Calculated properties

Calculations on PtTi6Zn5 (Cmmm, No. 65) with r²SCAN yield an average Bader volume per Ti atom of 11.7 Å3, an average Bader volume per Pt atom of 24.5 Å3 and an average Bader volume per Zn atom of 17.9 Å3.